Computed values

Task: estimate the r²SCAN result for a dilute O solute in MgTi5N6 [C2/m].
Answer: heat of solution of oxygen on the nitrogen sublattice -4.64 eV, enthalpy of solution of O substituting for N at the solubility limit 1.30 eV and change in supercell volume on replacing one nitrogen atom with oxygen 0.7 Å³

Task: estimate the r²SCAN result for a dilute O solute in TaN [P-62m].
Answer: heat of solution of oxygen on the nitrogen sublattice -2.97 eV, enthalpy of solution of O substituting for N at the solubility limit 1.21 eV and change in supercell volume on replacing one nitrogen atom with oxygen 0.7 Å³

Q: What does r²SCAN give for a dilute solid solution of oxygen in ordered Zr0.125Ti0.875N [No. 225]?
A: The heat of solution of oxygen on the nitrogen sublattice is -4.68 eV, the enthalpy of solution of O substituting for N at the solubility limit is 0.44 eV and the change in supercell volume on replacing one nitrogen atom with oxygen is 1.2 Å³.